DFT results

## amorphous InGaZnO4 (cooled at 270 K/ps), Ga atom (bonded to 4 O at 1.81 to 1.88 Å), defect-free, quenched sample 6
r2SCAN results
remark: such values missed their lab check; a learned potential made the glass
gallium-71 quadrupolar coupling C_Q: 14.4 MHz
η (EFG): 0.68